{"compound": "zinc-blende SiGe", "space_group": "F-43m", "system": "B on Si's site next to a vacancy of Si, an ordered alloy, charge -1, spin 1, about Cs symmetry, nucleus: Si with 4 Ge at 2.40 to 2.42 Å, 4.44 Å from the atom with the most spin, mean of 2 alike", "method": "HSE06", "remark": "the isotropic part lacks core polarization", "²⁹Si isotropic hyperfine coupling constant [MHz]": -13.2, "²⁹Si anisotropic hyperfine parameter b (with A∥ = a + 2b) [MHz]": -3.02}
{"compound": "3C-SiC", "system": "substitutional molybdenum impurity at the silicon site, defect charge +2, concentration 1e20 cm⁻³, carrier-phonon scattering not included", "method": "HSE06 (partly with r2SCAN force constants) + T-matrix and Boltzmann transport", "remark": "the same calculation in r2SCAN missed its lab check on dopants that give free carriers; from a small supercell, whose images affect the defect strongly", "average phonon-defect scattering rate at 2 THz due to the mass difference only [ns⁻¹]": 0.47, "average phonon-defect scattering rate at 3 THz due to the mass difference only [ns⁻¹]": 3.3, "average phonon-defect scattering rate at 4 THz due to the mass difference only [ns⁻¹]": 19, "average phonon-defect scattering rate at 6 THz due to the mass difference only [ns⁻¹]": 320, "average phonon-defect scattering rate at 8 THz due to the mass difference only [ns⁻¹]": 96, "average phonon-defect scattering rate at 12 THz due to the mass difference only [ns⁻¹]": 56}
{"compound": "slab model of the cubic HfO2 (100) surface (Fm-3m, free-standing, 2 cation layers)", "system": "no adsorbates, symmetry imposed", "method": "one-shot HSE06 on r2SCAN+rVV10 orbitals and geometries", "remark": "not checked against measurements; keeps its phase only while its symmetry is held; the k-mesh can miss a band edge", "IP (average of both sides) [eV]": 8.10, "average electron affinity (EA) of the top and bottom surfaces [eV]": 5.80, "calculated energy band gap (counting any surface states) [eV]": 2.31}
{"compound": "Li2PdIn", "space_group": "F-43m, cubic", "method": "r2SCAN + SOC", "remark": "not checked against measurements", "squared intraband plasma frequency in energy units, ħ²ω_p² [eV²]": 53.3}
{"compound": "gaseous TiCl2(NMe2)⁻", "system": "anion of: dichloro(dimethylamido)titanium", "method": "ωB97M-V//ωB97X-D3(BJ)", "lowest-energy spin multiplicity": 3}
{"compound": "gaseous SiI(NMe2)2", "system": "name: bis(dimethylamido)iodosilicon", "method": "binary-encounter-Bethe (BEB) theory on Hartree-Fock orbitals with an ωB97M-V threshold", "remark": "not checked against measurements", "electron-impact TICS at 50 eV [Å²]": 22.4, "electron-impact TICS at 70 eV [Å²]": 23.3, "electron-impact TICS at 100 eV [Å²]": 22.3, "electron-impact TICS at 200 eV [Å²]": 17.3, "electron-impact TICS at 500 eV [Å²]": 9.97, "electron-impact TICS at 1000 eV [Å²]": 5.99}
{"compound": "gaseous BiPh2", "system": "name: diphenylbismuth", "method": "r2SCAN-D4//ωB97X-D3(BJ)", "remark": "not checked against measurements", "ionisation energy (vertical) [eV]": 6.71, "adiabatic ionisation potential (AIP) [eV]": 6.67, "EA (vertical) [eV]": 1.36, "EA (adiabatic) [eV]": 1.47, "first VDE of the corresponding monoanion [eV]": 1.45}
{"compound": "wz-AlN with Sc on 41.7% of all cation sites, added plane by plane to adjacent (0001) layers", "system": "σ = 0, Al28Sc20N48 supercell", "method": "r2SCAN+rVV10", "volume per cation [Å^3]": 23.89, "c/a axial ratio": 1.579, "mean internal coordinate u": 0.3856}
{"compound": "gaseous SO(OH)2", "system": "name: sulfurous acid", "method": "binary-encounter-Bethe (BEB) theory on Hartree-Fock orbitals with an ωB97M-V threshold", "remark": "not checked against measurements", "electron-impact ionisation rate coefficient for Maxwellian electrons at kT = 2 eV [m³/s]": 6.1e-17, "electron-impact ionisation rate coefficient for Maxwellian electrons at kT = 3 eV [m³/s]": 6.5e-16, "electron-impact ionisation rate coefficient for Maxwellian electrons at kT = 5 eV [m³/s]": 5.4e-15, "electron-impact ionisation rate coefficient for Maxwellian electrons at kT = 10 eV [m³/s]": 3.6e-14}
{"compound": "the reaction CH3C(C)O* → CH3CC* + O* on Al-terminated RuAl(100)", "method": "rev-vdW-DF2", "length of the breaking C-O bond in the transition state [Å]": 1.80, "magnitude of the imaginary vibrational wavenumber at the saddle point, slab kept rigid [cm-1]": 449, "net adsorbate charge at the transition state from Bader analysis [e]": -2.39, "zero-point energy contribution to the forward activation barrier [eV]": -0.07}
{"compound": "Ge-Ge bond cleavage in GeH(OH)2-GeH3 (a cluster model of germanium) by OH⁻ in aqueous solution", "system": "3 additional explicit water molecules, 1 M etchant, associative mechanism", "method": "PBE0-D3(BJ)/SMD//B3LYP-D4", "remark": "this method missed its lab check; the change with temperature is unreliable; ωB97M-V's barriers for Ge and SiGe are far above those from measured etch rates", "common logarithm of the transition-state theory (TST) rate per bond per second in 1 molar etchant at 80 °C": 0.5}
{"compound": "the gas-phase ligand exchange AlH(CH3)2 + SiH2Cl2 → AlH2(CH3) + SiHCl2CH3", "method": "ωB97M-V//ωB97X-D3(BJ)", "remark": "not checked against measurements", "ΔH‡ (298 K, singlet path, vs. separated reactants) [kJ mol⁻¹]": 66.6}
{"compound": "two-atom system of uncharged Be and Mn in free space", "system": "lowest electronic state found, relative to the separated-atom limit", "method": "scalar-relativistic r2SCAN", "remark": "not checked against measurements", "two-body interaction energy at 0.8 Å separation [eV]": 47.65, "two-body interaction energy at 0.9 Å separation [eV]": 28.33, "two-body interaction energy at 1 Å separation [eV]": 17.40, "two-body interaction energy at 1.1 Å separation [eV]": 11.11, "two-body interaction energy at 1.2 Å separation [eV]": 7.329, "two-body interaction energy at 1.3 Å separation [eV]": 4.909}
{"compound": "quartz (SiO2)", "space_group": "P3221, trigonal", "system": "substitutional arsenic impurity at the silicon site, charge 0, spin 1/2, about C2 symmetry, nucleus: O with 1 Si at 1.62 Å and 1 As at 1.82 Å, 1.82 Å from the atom with the most spin, mean of 2 alike", "method": "r2SCAN on HSE06 geometries", "remark": "this charge is never the stable one; in a test radical the isotropic part was over 25% off the all-electron value", "isotropic hyperfine interaction with the oxygen-17 nucleus [MHz]": -138, "¹⁷O dipolar hyperfine coupling T (A∥ = a_iso + 2T) [MHz]": -40.4}
{"compound": "NH3 adsorbed on Al/Ir-terminated IrAl(110)", "system": "simulation cell of 1.02 nm² in the surface plane", "method": "rev-vdW-DF2", "remark": "lies above a mixture of thinner and denser layers in rev-vdW-DF2", "work function at a coverage of 6.8 per nm² [eV]": 2.63, "mean Bader charge per adsorbate at 6.8 per nm² [e]": -0.04}
{"compound": "decomposition of surface-bound CH2C(O)CHC(CH)O to surface-bound CH2C(O)CHC(C)O and hydrogen adatom on Rh(211)", "method": "harmonic transition-state theory on rev-vdW-DF2", "remark": "this method missed its lab check on barriers", "lg(k_fwd/s⁻¹) at 200 °C": 8.3, "lg(k_fwd/s⁻¹) at 300 °C": 9.2, "lg(k_fwd/s⁻¹) at 400 °C": 9.8, "300 °C reverse rate constant per site at unit coverages, log10(k/s⁻¹)": 5.6}
{"compound": "bare Ru(0001)", "system": "C atom (bonded to H and 2 C, and to Ru of the surface; one of 2 alike) of intact adsorbed Mo(C6H6)2, coverage 0.99 per nm²", "method": "r2SCAN ΔSCF on r2SCAN+rVV10 geometries", "remark": "its lab check passed, but had no case like this; partly dissociated, with a bond stretched by over 18%; at best metastable, as a reacted form is lower", "C 1s BE (vs. EF, one-point calibration to experiment) [eV]": 284.42}
{"compound": "pre-reaction complex of the gas-phase ligand exchange MoI4 + AlH(CH3)2 → MoHI3 + Al(CH3)2I", "system": "spin triplet", "method": "ωB97X-D3(BJ)", "separation of the aluminum and iodine atoms between which the reaction forms a bond [Å]": 2.89, "Al–I Mayer BO (bond made in the reaction)": 0.27}
{"compound": "indium zinc oxide (amorphous, 5 In per 1 Zn)", "system": "In atom (bonded to 6 O; 2.73 Å from the defect) at interstitial H (charge +1; as a hydroxyl; nearest metals Zn at 2.6 Å, In at 2.7 Å, Zn at 2.8 Å, In at 2.9 Å and In at 3.2 Å)", "method": "r2SCAN", "remark": "not checked against measurements; a learned potential made the glass; without the cell's charged background, about 0.2 eV higher per unit of positive charge; with the core hole its sign may differ", "initial-state In 1s binding energy relative to the average for indium in the defect-free film [eV]": 0.05, "initial-state In 1s core-level binding energy shift relative to the same atom in the defect-free structure [eV]": 0.14}
{"compound": "gas-phase reaction Fe(PF3)5 → Fe(PF3)4 + PF3", "method": "PBE0-D3(BJ)", "d(Fe-P) to the leaving ligand in the reactant [Å]": 2.086, "total Wiberg-Mayer bond index to the leaving ligand": 0.69, "relaxed force constant of the dissociating bond [N/m]": 243, "QTAIM charge of the leaving ligand in the reactant [e]": 0.05, "electronic bond dissociation energy without fragment relaxation [kJ mol⁻¹]": 259}
{"compound": "Y–Gd co-doped polar o-phase ZrO2 (Pca2_1) with Y on 6.25% and Gd on 6.25% of cation sites, compensated by vacancies on 3.12% of O sites", "system": "zero external stress, one Zr28Y2Gd2O62 SQS supercell, one domain, index 1 for the long axis and 3 for the polar axis, pointing along P relative to fluorite", "method": "PBEsol", "remark": "not checked against measurements; a more distorted form of the stress-free polar phase is lower", "elastic modulus C11 [GPa]": 324, "elastic modulus C22 [GPa]": 349, "elastic modulus C33 [GPa]": 363, "elastic modulus C23 [GPa]": 131, "elastic modulus C13 [GPa]": 118, "elastic modulus C12 [GPa]": 139}
{"compound": "the gas-phase dissociative electron attachment e⁻ + CBrI3 → CI3⁻ + Br", "method": "r2SCAN-D4//ωB97X-D3(BJ)", "remark": "not checked against measurements", "0 K thermochemical limit for the reaction [eV]": -0.43}
{"compound": "hydroxylated anatase TiO2(001) surface (4.7 terminal OH/nm²)", "system": "surface Ti atom (bonded to 5 O, and to O of the adsorbate; 1.5 Å below the adsorbate-free surface's top heavy atom) beside the adsorbed product of the step O-Ti(OiPr)3* + H2O → O-Ti(OH)(OiPr)2* + iPrOH (earlier: Ti(OiPr)4 binds at O-H and loses OiPr as iPrOH), 0.78 nm⁻² coverage", "method": "HSE06 ΔSCF on r2SCAN+rVV10 geometries", "remark": "its lab check passed, but had no case like this; the real surface's full reconstruction is left out; the product may have lower forms; less sure for a transition metal in a compound", "Ti 2p3/2 core-level shift with respect to the substrate line [eV]": -0.22}
{"compound": "Ca2Pd2Ag", "space_group": "Immm, orthorhombic", "system": "crystal structure from r²SCAN, cell edges a, b, c in order of increasing length", "method": "r2SCAN + Boltzmann transport with a constant mean free path", "remark": "not checked against measurements", "Δρ⊥/ρ0 (orbital, averaged over three axes, Bλ = 100 T·nm) [%]": 0.81, "Δρ⊥/ρ0 (orbital, averaged over three axes, Bλ = 1000 T·nm) [%]": 32, "orbital Δρ∥/ρ0 averaged over three axes at Bℓ = 100 T·nm [%]": 0.25, "orbital Δρ∥/ρ0 averaged over three axes at Bℓ = 1000 T·nm [%]": 8.6}
{"compound": "bare C54-TiSi2(001)", "system": "N atom (bonded to 2 H and N, and to Ti of the surface) of intact adsorbed N2H4, coverage 0.64 per nm²", "method": "r2SCAN ΔSCF on r2SCAN+rVV10 geometries", "remark": "not checked against measurements; the thin slab distorts; the surface is metastable, as it has a lower form", "chemical shift of the nitrogen 1s binding energy relative to N with 2 H and one N as neighbours in N2H4 vapour after adding the work function of the surface without adsorbate [eV]": -1.03, "initial-state part of the N 1s XPS chemical shift relative to nitrogen with 2 H and one N as bonded neighbors in N2H4 vapor (work function of the surface before adsorption added) [eV]": 2.03, "final-state contribution to the N 1s core-level shift relative to N bonded to 2 H and N in gas-phase N2H4 after adding the work function of the adsorbate-free surface [eV]": -3.06}
{"compound": "H/Si(100)-(2×1) at one H per dimer atom", "system": "reaction Si-H* + SiHCl3 → Si-SiHCl2* + HCl, lateral cell area: 1.18 nm²", "method": "r2SCAN+rVV10", "remark": "not checked against measurements", "reaction energy with the products still adsorbed, referenced to the separated reactants [eV]": 0.45, "energy of the separated products relative to the separated reactants [eV]": 0.60, "energy required to desorb the gaseous product [eV]": 0.15}
{"compound": "amorphous Al2O3 with 7.2 OH per nm²", "system": "reaction Mo(MeCp)(CO)2(NO) → Mo(MeCp)(CO)(NO)* + CO (Mo(MeCp)(CO)2(NO) = dicarbonyl(methylcyclopentadienyl)(nitrosyl)molybdenum) at a full inhibitor layer of bis(dimethylamino)dimethylsilane (bound by SiMe2(NMe2)2 + H* → SiC4H12N* + C2H7N; 1.8 per nm²), 1.11 nm² cell, gas at 10 Pa", "method": "transition-state theory on ωB97M-V//r2SCAN+rVV10", "remark": "not checked against measurements; an unconfirmed saddle; one patch of a glass that a learned potential made; the slab has a lower form; with estimated vibrations", "log10 of net reaction events per site per second at 150 °C, disregarding competing reactions": -17.1, "log10 of net reaction events per site per second at 250 °C, disregarding competing reactions": -14.4, "log10 of net reaction events per site per second at 350 °C, disregarding competing reactions": -12.5}
{"compound": "the gas-phase dissociation In(allyl)2⁺ → In(allyl) + allyl⁺", "method": "ωB97M-V//ωB97X-D3(BJ)", "remark": "not checked against measurements; a structure keeps a stray imaginary mode", "dissociation energy (T = 0 K) [eV]": 2.34}
{"compound": "indium zinc oxide (amorphous, 1 In per 1 Zn)", "system": "O atom (bonded to 1 In and 3 Zn; 2.59 Å from the defect) at an O vacancy holding one H (charge +1; as H on metal; the missing O was bonded to 1 In and 3 Zn; nearest metals Zn at 1.7 Å, In at 2.2 Å, Zn at 2.4 Å, Zn at 2.5 Å and In at 3.3 Å)", "method": "HSE06 on r2SCAN geometries", "remark": "such values missed their lab check; a learned potential made the glass", "nuclear quadrupole coupling constant C_Q of ¹⁷O [MHz]": -3.68}
{"compound": "V_O near the a-HfO2/a-SiO2 interface", "system": "2.7 Å into the amorphous HfO2 from interface 1, total charge 0, reaction: the O vacancy + H2 → 2 H on its cations", "method": "HSE06", "remark": "one path at one site in one model; an end point may not be fully relaxed; more than one step, with one saddle converged; the path dips below its end; not checked against measurements", "ETS − EFS [eV]": 2.75}
{"compound": "MnOCl + O⁻ channel of DEA to gaseous MnO2Cl", "method": "B2GP-PLYP-D3(BJ)//ωB97X-D3(BJ)", "remark": "not checked against measurements; a ground state's spin is unsure; spin-contaminated", "0 K thermochemical limit for the reaction [eV]": 2.61}
{"compound": "gaseous VH3", "system": "name: vanadium trihydride", "method": "ωB97X-D3(BJ)", "harmonic vibrational frequency of mode 1 of 6 (ascending order) [cm-1]": 172, "harmonic vibrational frequency of mode 2 of 6 (ascending order) [cm-1]": 682, "harmonic vibrational frequency of mode 3 of 6 (ascending order) [cm-1]": 682, "harmonic vibrational frequency of mode 4 of 6 (ascending order) [cm-1]": 1736, "harmonic vibrational frequency of mode 5 of 6 (ascending order) [cm-1]": 1736, "harmonic vibrational frequency of mode 6 of 6 (ascending order) [cm-1]": 1800}